AlBN2 (P3m1), biaxially strained by +2.4% in the (10-10) plane; GW (G0W0@PBE); calculated band gap 5.11 eV